Calculated properties

| Compound | Symmetry | Case | Method | Remark | Result |
|---|---|---|---|---|---|
| the reaction HCHO* → HCO* + H* on Ru(0001) precovered with 5.9 CH3 per nm² | - | 1.02 nm² cell | rev-vdW-DF2 | this method missed its lab check on clean surfaces' barriers; any barrier to entering the layer is left out | energy of the transition state relative to the gas-phase reactant -1.03 eV |
| a-SiO2 with 4.1 surface OH sites per nm² | - | loss peak (mostly the symmetric C-H stretch of CH3 bonded to N) in the infrared difference spectrum (after less before, reacting groups only, field normal to the surface, 20 cm-1 line width) of the step O-H* + (O)2Hf(NEtMe)2* → (O)3Hf(NEtMe)* + HNEtMe (earlier: Hf(NEtMe)4 binds at O-H and loses NEtMe as HNEtMe, then the grafted group loses NEtMe as HNEtMe to another O-H), 1.5 nm² per periodic cell | r2SCAN+rVV10 | not checked against measurements; one small patch, and a learned potential made the glass; the product may have lower forms | infrared intensity lost (per cell, as that of one line of the same height) 120 km/mol |
| amorphous In-Ga-Zn-O (In:Ga:Zn = 10:1:1) | - | random atom, without defects | LAK ΔSCF on r2SCAN geometries | not checked against measurements; a learned potential made the glass | core-level In 3d binding-energy shift (relative to its element's mean in the defect-free film, mean over 14 sites) 0.05 eV; core-level In 3d binding-energy shift (relative to its element's mean in the defect-free film, lowest of 14 sites) -0.27 eV; core-level In 3d binding-energy shift (relative to its element's mean in the defect-free film, highest of 14 sites) 0.32 eV; scatter (1σ) of the core-level In 3d binding-energy shift (over 14 sites) 0.17 eV; core-level In 3d binding-energy shift (relative to its element's mean in the defect-free film, mean over the 6 sites where it's bonded to 5 O) 0.11 eV; core-level In 3d binding-energy shift (relative to its element's mean in the defect-free film, mean over the 8 sites where it's bonded to 6 O) 0.02 eV |
| the gas-phase ligand exchange Ti(N(CH3)2)2Cl2 + Si2H6 → TiH(N(CH3)2)Cl2 + CH3N(CH3)SiH2SiH3 | - | - | r2SCAN-D4//ωB97X-D3(BJ) | not checked against measurements; the saddle lies below the separated products | activation enthalpy at 298 K (from separated reactants, singlet path) 48.9 kJ/mol |
| a-ZnSnO3 | - | reaction Sn-O + H2 → Sn-H + H-O of one molecule with one Sn-O bond, site: one bond selected for low TS energy, length: 1.96 Å, attacked Sn neighbours: 5 O, leaving O neighbours: 2 Zn + 1 Sn, angles to the bond at O: 104°, 124° | transition-state theory on r2SCAN+rVV10 | not checked against measurements; a learned potential made the glass; reducing the cations instead may be far more favourable; the attacked bond doesn't fully break; a higher saddle may lie on the way; no tunnelling or back reaction | log10 of the prefactor in s⁻¹ (including the zero-point term, 25 °C) 14.5; log10 of the prefactor in s⁻¹ (including the zero-point term, 400 °C) 13.6; log10 of the prefactor in s⁻¹ (including the zero-point term, 900 °C) 13.3 |
| (110) slab in vacuum with 10 cation layers cleaved from bulk rock-salt AlN (space group Fm-3m) | - | 2×2 slab, coverage of 2 H2O per 46 Å² on each face | LDA on r2SCAN+rVV10 geometries | not checked against measurements | energy relative to the bulk wurtzite (P63mc) phase and free H2O at 0 K 233.3 meV per cation; energy of the crystal that it was cut from relative to the bulk wurtzite (P63mc) phase 188.1 meV per cation |
| dissociation of adsorbed CH3CH2CH2C into adsorbed CH3CH2CHC and H on Ir(100) | - | - | rev-vdW-DF2 | this method missed its lab check | activation barrier from the adsorbed reactant 0.64 eV |
| SiGe oxide etching by HF2⁻(aq) (cluster Ge(OH)3-OSiH3, Ge-O bond broken) | - | 1 additional explicit water molecule(s), etchant 1 mol/L, associative pathway | ωB97M-V/C-PCM//B3LYP-D4 | this method missed its lab check; the change with temperature is unreliable; with so few waters the barrier may be far off | log10 of the Eyring rate per bond in s⁻¹ (80 °C, 1 mol/L of etchant) 8.4 |
| reaction SiH3Cl* → SiH3* + Cl* on Si-terminated C54-TiSi2(111) precovered with 3.9 (Cp) per nm² | - | slab cell with a surface area of 1.82 nm² | harmonic transition-state theory on r2SCAN+rVV10//rev-vdW-DF2 | the same calculation in rev-vdW-DF2 missed its lab check on clean surfaces' barriers; the layer has a lower arrangement that the search missed; the surface itself rearranges; DFT didn't follow the whole path | log10 of the forward rate constant in s⁻¹ (200 °C) -1.2; log10 of the forward rate constant in s⁻¹ (300 °C) 1.0; log10 of the forward rate constant in s⁻¹ (400 °C) 2.5; log10 of the reaction probability per collision from the gas (300 °C, if the layer doesn't block it) -11.1 |
| diamond-cubic Ge | Fd-3m | Pd substitutional (Pd_Ge), lowest-energy configuration for each charge state | HSE06 | the spin is unsure; a charge isn't stable at this strain | transition level above the valence band top at -2% biaxial strain in the (001) plane in the most favourable orientation (+1/0) -0.193 eV; transition level above the valence band top at +2% biaxial strain in the (001) plane in the most favourable orientation (+1/0) -0.144 eV; transition level above the valence band top at -1% strain under uniaxial stress along [110] in the most favourable orientation (+1/0) -0.042 eV |
| Si(111) surface with all other sites capped by H | - | band of the Si-Si stretch of SiH2 bonded to Cl and Si (mixed with the motion of the slab's own bonds; one mode per cell) at the reacting site after the step SiH2Cl2(g) → SiH2Cl* + Cl* (at two neighbouring top atoms (bare Si and bare Si)), 1.2 nm² per periodic cell | r2SCAN+rVV10 | the product may have lower forms | mean length of the stretching bonds 2.352 Å; Cartesian force constant between the bond's two atoms (along the bond) 8.7 eV/Å² |
| amorphous As2Se3 | - | reaction As-As + HF → As-F + H-As of one molecule with one As-As bond, at one 2.55 Å bond picked for a low transition state, with the attacked As bonded to 2 Se and 1 As, and the leaving As to 2 Se and 1 As at angles of 101° and 103° to the bond | r2SCAN+rVV10 | this method missed its lab check on reaction energies; a learned potential made the glass | free energy of reaction (each gas at 1 bar, 25 °C) 0.46 eV; free energy of reaction (each gas at 1 bar, 400 °C) 0.98 eV; free energy of reaction (each gas at 1 bar, 900 °C) 1.64 eV |
| zinc-blende GaAs | - | Pt at an interstitial site (Pt_i), charge +1, spin 1/2, about C1 symmetry, nucleus: As with 4 Ga at 2.45 to 2.46 Å, 3.77 Å from the atom with the most spin | HSE06 | the isotropic part lacks core polarization; in a test radical the isotropic part was over 25% off the all-electron value | isotropic ⁷⁵As hyperfine coupling a 23.5 MHz; axial ⁷⁵As hyperfine coupling b (A∥ = a + 2b) 6.28 MHz |
| amorphous In-Ga-Zn-O (In:Ga:Zn = 4:1:1) | - | O atom (bonded to 2 In and 2 Zn; 3.33 Å from the defect) at interstitial H (charge +1; as a hydroxyl; nearest metals In at 2.5 Å, Zn at 2.5 Å, In at 2.6 Å, In at 2.8 Å and In at 3.0 Å) | LAK on r2SCAN geometries | such values missed their lab check; a learned potential made the glass | quadrupole coupling C_Q of ¹⁷O 2.73 MHz |
| the reaction Rh(CH2CHCH2)3* → Rh(CH2CHCH2)2* + CH2CHCH2* on Rh(111) precovered with 3.8 NH per nm² | - | 1.57 nm² cell | rev-vdW-DF2 | this method missed its lab check on clean surfaces' barriers; only an estimate, as no saddle converged | activation barrier from the adsorbed reactant 0.54 eV |
| gaseous As(NH2)(NHtBu)2 | - | name: aminobis(tert-butylamino)arsine | G0W0@ωB97X-D3(BJ)//ωB97X-D3(BJ) | - | binding energy of occupied level 13 (counted from the highest, with levels of like energy grouped) 15.1 eV; binding energy of occupied level 14 (counted from the highest, with levels of like energy grouped) 15.4 eV; binding energy of occupied level 15 (counted from the highest, with levels of like energy grouped) 16.1 eV; binding energy of occupied level 16 (counted from the highest, with levels of like energy grouped) 16.1 eV; binding energy of occupied level 17 (counted from the highest, with levels of like energy grouped) 17.8 eV; binding energy of occupied level 18 (counted from the highest, with levels of like energy grouped) 18.2 eV |
| C | Fd-3m | Be on C's site next to S on C's site, charge -1, spin 1/2, about Cs symmetry, nucleus: Be with 3 C at 1.61 Å and 1 S at 1.76 Å, part of the defect, 1.76 Å from the atom with the most spin | r2SCAN on HSE06 geometries | - | isotropic ⁹Be hyperfine coupling a 1.88 MHz; axial ⁹Be hyperfine coupling b (A∥ = a + 2b) -0.29 MHz; quadrupole coupling eQVzz/h of ⁹Be 1.72 MHz; net spin on the atom (in its Voronoi cell) 0.002 electrons |
| hydroxylated monoclinic HfO2(-111), with 2.3 terminal OH and 2.3 bridging OH per nm² | - | surface Hf atom (bonded to 6 O, and to O of the adsorbate; 1.8 Å below the adsorbate-free surface's top heavy atom) beside intact adsorbed COS, coverage 0.76 per nm² | PBEsol ΔSCF on r2SCAN+rVV10 geometries | its lab check passed, but had no case like this; at best metastable, as a reacted form is lower; less sure for a transition metal in a compound | core-level Hf 4f7/2 binding-energy shift (relative to the substrate's own line) 0.25 eV |
| single oxygen vacancy near the interface between (100)-oriented orthorhombic Hf0.5Zr0.5O2 and the amorphous Al2O3 beneath it | - | 5.9 Å into the orthorhombic Hf0.5Zr0.5O2 from interface 1, total charge 0, reaction: among the atoms of the O vacancy + H2, a step that breaks Zr-H and Hf-H and forms Hf-H | r2SCAN | one path at one site in one model; not checked against measurements | energy of the final state relative to the neutral site alone and H2 in the gas -1.19 eV |
| an O vacancy holding one H in amorphous Ga-Sn-Zn oxide (Ga:Sn:Zn = 1:2:4) | - | - | HSE06 (relaxed in HSE06) | a learned potential made the glass; not checked against measurements | standard deviation over sites of the lowest single-hop barrier (charge +1, from H on metal to a hydroxyl) 0.69 eV; standard deviation over sites of the lowest single-hop barrier (charge +1, H moves among the metals) 0.84 eV |
| TaN | P-6m2 | Cd dopant on a Ta site (Cd_Ta), rich limits from the elemental reference phases or the onset of spontaneous vacancy formation, neglecting secondary compound phases | RPBE on r2SCAN geometries | not checked against measurements; a structure wasn't relaxed in its final electronic state | solution energy (Ta-rich, Cd from bulk Cd) 5.23 eV; solution energy (N-rich, Cd from bulk Cd) 3.34 eV |
| monoclinic ZrO2 | - | N dopant on an O site (N_O), oxygen site having 4 zirconium neighbours, mean distance 2.21 Å, excess of spin-up over spin-down worth 1 μB at charge 0 and 0 μB at charge -1, charge 0 relaxed to a metastable form | DD-r2SCAN | one charge is never the lowest (negative U); such barriers missed their lab check, and real ones can be far lower | classical capture barrier from the configuration-coordinate curves (electron capture at charge 0) 1.60 eV; Marcus capture barrier (electron capture at charge 0) 1.76 eV |
| θ-Al2O3 | C2/m | Hf on Al's site next to interstitial H, in its lowest form at each charge | DD-r2SCAN | the pair may not be bound; not checked against measurements | transition level above valence band (+2/0) 4.58 eV; pressure coefficient of the transition level's height above the valence band (+2/0) -2 meV/GPa; pressure coefficient of the transition level's depth below the conduction band (+2/0) 47 meV/GPa |
| amorphous In-Ga oxide (In:Ga = 1:5) | - | In atom (with a share of the trapped electrons; neighbours O at 2.15, 2.16, 2.19 and 2.27 Å; nearest metal Ga at 2.65 Å; 1.77 Å from the defect) at an O vacancy holding one H (charge -1; as H on metal; the missing O was bonded to 1 In and 2 Ga; nearest metals Ga at 1.7 Å, In at 1.8 Å, Ga at 2.2 Å, Ga at 3.2 Å and Ga at 3.3 Å) | r2SCAN | a learned potential made the glass; metals trap two of the electrons, and in HSE06 such forms are almost never as stable as charge +1 | gain of s electrons in the atom's sphere (relative to the same atom without the defect) 0.13 |
| β-Si3N4 | P63/m | Ge on Si's site next to a vacancy of N, in its lowest form at each charge | HSE06 | its two charges lie on unlike sites or axes; not checked against measurements | transition level above valence band (0/-1) 2.96 eV; pressure coefficient of the transition level's height above the valence band (0/-1) -2 meV/GPa; pressure coefficient of the transition level's depth below the conduction band (0/-1) 16 meV/GPa |
| gaseous TeH(hmds) | - | name: (bis(trimethylsilyl)amido)hydridotellurium | ωB97M-V without VV10//ωB97X-D3(BJ) | - | dipole moment 0.29 D |
| MgZnO2 | Pmc21 | Y on Mg's site, an ordered alloy | HSE06 | a further charge may be stable; this method missed its lab check | highest stable charge 1 e; lowest stable charge 0.00 e |
| wurtzite ZnO | - | S dopant on an O site (S_O), charge +1, spin 1/2, about C1 symmetry, nucleus: O with 4 Zn at 1.96 to 1.98 Å, 3.24 Å from the atom with the most spin | PBEsol on HSE06 geometries | this charge is never the stable one; not fully relaxed; probably depends on the cell's size; sensitive to the k-mesh; rough, as it's sensitive to the k-mesh | isotropic ¹⁷O hyperfine coupling a -0.68 MHz; axial ¹⁷O hyperfine coupling b (A∥ = a + 2b) -2.70 MHz |
| zinc-blende BN | - | vacancy-S pair (V_B–S_N), charge -1, spin 1/2, about C3v symmetry, nucleus: S with 3 B at 1.84 Å, part of the defect and with the most spin | HSE06 | the isotropic part lacks core polarization | isotropic ³³S hyperfine coupling a 431 MHz; axial ³³S hyperfine coupling b (A∥ = a + 2b) 34.8 MHz |
| aqueous cleavage of the Si-O bond of Si(OH)3-OC(O)CH3 (a cluster model of deposited SiO2) by water (helped by H3PO4) | - | plus 3 explicit H2O, etchant conc. 1 M, proceeding associatively | PBE0-D3(BJ)/SMD//B3LYP-D4 | this method missed its lab check | Gibbs energy barrier at 25 °C (largest rise from the reactants or any minimum reached first) 39.6 kJ/mol; log10 of the Eyring rate per bond in s⁻¹ (25 °C, 1 mol/L of etchant) 5.9 |
| 4H-SiC | - | P-As pair (P_Si–As_Si), 4H polytype, charge 0, on the Si site with 4 C at 1.88 to 1.89 Å and the Si site with 4 C at 1.89 to 1.90 Å, atom: As with 4 C at 1.97 to 2.48 Å, part of the defect | r2SCAN | - | Bader charge of As (ground state) 0.88 e |
| MgAl2O4 spinel | - | P dopant on an Al site (P_Al), each chemical potential set to the energy per atom of the pure element | r2SCAN with HSE06 band edges | not checked against measurements | formation energy with Fermi level in mid gap 5.12 eV; most stable charge with Fermi level in mid gap 2 e |